{"compound": "bare Ru(0001)", "system": "reaction iPrOH → OiPr* + H* (by O-H scission; iPrOH = isopropanol), 1.01 nm² cell", "method": "r2SCAN+rVV10", "Bader charge of the reacting O atom at the transition state [e]": -1.03, "Bader charge of the reacting H atom at the transition state [e]": 0.10}
{"compound": "β-N4Si3", "system": "O dopant on a N site paired with a C dopant on a Si site, charge -2, C1 symmetry, local vibrational mode: the highest of 2 found about its light atoms, an asymmetric Si-O-Si stretch", "method": "r2SCAN", "remark": "may lie within the host's longitudinal optical band", "fractional contribution of the defect's oxygen atom to the kinetic energy of the mode": 0.68, "fraction of the mode's kinetic energy on a Si atom 1.59 Å from the defect's O atom": 0.10, "fraction of the mode's kinetic energy on a Si atom 1.64 Å from the defect's O atom": 0.06, "vibration angle of the defect's O atom with respect to the c-axis [deg]": 75}
{"compound": "one H2 molecule on free-standing graphene with a divacancy", "method": "HSE06-D3(BJ) on r2SCAN+rVV10 geometries", "remark": "r2SCAN+rVV10 missed its lab check on the few such cases measured; the molecule can also react with the sheet; partly strain, at r2SCAN+rVV10's lattice constant", "energy of the penetration transition state with respect to the free gas [eV]": 4.18, "Ea for membrane permeation (from the physisorbed state) [eV]": 4.24}
{"compound": "Ta(HBr)NBr3 adsorbed on N-terminated ε-TaN(10-11)", "method": "RPBE//rev-vdW-DF2", "remark": "the same calculation in rev-vdW-DF2 missed its lab check; some starts fell apart, so it may be short-lived", "formation energy referenced to solid Ta and gas-phase HBr, NH3 and H2 [eV]": -5.14}
{"compound": "BH3(ads) → BH2(ads) + H(ads) on the Rh(111) surface", "method": "optB88-vdW//rev-vdW-DF2", "remark": "the same calculation in rev-vdW-DF2 missed its lab check", "ETS − EIS, with the adsorbed reactant as initial state [eV]": 0.07, "Ea,app (from the gas-phase reactant) [eV]": -2.37}
{"compound": "bare Mo(110)", "system": "reaction Ru(tmm)(CO)3 → C7H5O3Ru* + H* (by C-H scission; Ru(tmm)(CO)3 = tricarbonyl(trimethylenemethane)ruthenium) at a full inhibitor layer of trimethoxy(propyl)silane (bound by Si(nPr)(OMe)3 → SiC5H13O2* + CH2O* + ½ H2; 2.0 per nm²), 1.54 nm² cell", "method": "r2SCAN+rVV10", "remark": "not checked against measurements; an unconfirmed saddle", "ΔETS (vs. separated reactants) [eV]": 0.19, "ΔE‡ (from the adsorbed state) [eV]": 0.88, "shift of the transition-state energy by the inhibitor, inhibited less uninhibited surface, each at its best site [eV]": 5.38}
{"compound": "N(CH3)2 adsorbed on the Cu (111) facet", "method": "rev-vdW-DF2", "Bader charge on the adsorbate (net) [e]": -0.39, "work function change upon adsorption at one adsorbate per 0.9 nm² [eV]": -0.61, "highest harmonic vibrational frequency of the adsorbate [cm^-1]": 2926}
{"compound": "acid dissociation [Sn(OH)2(H2O)] ⇌ [Sn(OH)3]⁻ + H⁺ in water", "method": "DLPNO-CCSD(T)/CBS//B3LYP-D4 plus ωB97M-V/SMD solvation with no outer waters and a literature proton hydration energy", "remark": "the same calculation in ωB97M-V/SMD missed its lab check; the method's mean absolute error on like measurements is 4.4 log units", "dissociation constant (pKa, 25 °C)": 8.5}
{"compound": "gaseous RhO⁻", "system": "triplet, anion of: rhodium monoxide", "method": "ωB97M-V//ωB97X-D3(BJ)", "electronic energy of the quintet relative to the triplet [eV]": 0.34}
{"compound": "amorphous Ta2O5 with 4.7 OH/nm²", "system": "reaction O-H* + TaCl5 → O-TaCl4* + HCl (first ligand exchange), 1.27 nm² cell", "method": "RPBE//r2SCAN+rVV10", "remark": "not checked against measurements; one patch of a glass that a learned potential made; other bonds change too", "pre-reaction adsorption energy, negative when bound [eV]": -1.17, "net reaction energy including product desorption, from separated reactants to separated products [eV]": -0.85, "energy of the adsorbed products relative to the separated reactants, before desorption [eV]": -0.85, "energy needed to release the adsorbed product into the gas phase [eV]": 0.00}
{"compound": "2×1-reconstructed Ge(001), otherwise Cl-terminated", "system": "reaction SiH4(g) → SiH3* + H* (dissociative adsorption) at the two atoms of one dimer (bare Ge and bare Ge), 2.56 nm² cell", "method": "r2SCAN+rVV10", "remark": "not checked against measurements; the adsorbed state is at another site", "pre-reaction adsorption energy, negative when bound [eV]": -0.73}
{"compound": "gas-phase abstraction pathway from HfCl4 + H to HfCl3 + HCl", "method": "transition-state theory with Eckart tunneling on ωB97M-V//ωB97X-D3(BJ)", "remark": "not checked against measurements; strong spin-orbit coupling is left out", "log₁₀ of the second-order rate constant (cm³ molecule⁻¹ s⁻¹) in the infinite-pressure limit at 100 °C": -19.8, "log₁₀ of the second-order rate constant (cm³ molecule⁻¹ s⁻¹) in the infinite-pressure limit at 200 °C": -17.6, "log₁₀ of the second-order rate constant (cm³ molecule⁻¹ s⁻¹) in the infinite-pressure limit at 300 °C": -16.2, "log₁₀ of the second-order rate constant (cm³ molecule⁻¹ s⁻¹) in the infinite-pressure limit at 400 °C": -15.2}